First-principles data

Calculations on the gas-phase dissociative electron attachment e⁻ + SiEt(OMe)3 → SiEt(OMe)2 + OCH3⁻ with r2SCAN-D4//ωB97X-D3(BJ) (remark: not checked against measurements) yield a thermochemical threshold energy at 0 K of 3.49 eV.